Simulation summary

am-Ni<sub>50</sub>Zr<sub>50</sub>, spin-degenerate, interatomic distances up to the covalent bond length sum r<sub>A</sub> + r<sub>B</sub> plus 0.45 Å / r²SCAN (remark: a learned potential made the glass) / mean Ni–Ni bond distance 2.64 Å / mean Ni–Zr bond distance 2.79 Å / mean Zr–Zr bond distance 3.35 Å